DFT results

| crystal | case | method | remark | total spin-up minus spin-down population of the O atoms [electrons] | total spin-up minus spin-down population of the Si atoms [electrons] | total spin-up minus spin-down population of the Y atoms [electrons] | total spin-up minus spin-down population of the Zr atoms [electrons] |
|---|---|---|---|---|---|---|---|
| monoclinic zirconium(IV) oxide | substitutional Si on the Zr site neighboring substitutional Y on the Zr site, q = 0, S = 1/2, approximately C1 symmetry | DD-PBE0 on HSE06 geometries | a lower, rearranged state exists | 1.03 | 0.00 | 0.00 | -0.03 |